{"formula": "an N dangling bond (backed by two Si) with added H near the interface of Si3N4 on the polar faces of GaN", "case": "2.5 Å into the amorphous Si3N4 from interface 2, the N face, (000-1), of GaN against Si3N4", "xc": "DFT-r2SCAN", "remark": "one site in one model; this method missed its lab check", "relaxed N-H bond length, charge 0 [Å]": 1.020, "N-H stretch harmonic vibrational frequency in the 0 charge state [cm^-1]": 3336, "anharmonic nitrogen-hydrogen stretching wavenumber, charge 0 [cm^-1]": 3126, "harmonic N-D stretching-mode wavenumber in the 0 charge state [cm^-1]": 2437, "N-D local vibrational mode (LVM) frequency with anharmonic correction, charge state 0 [cm^-1]": 2326}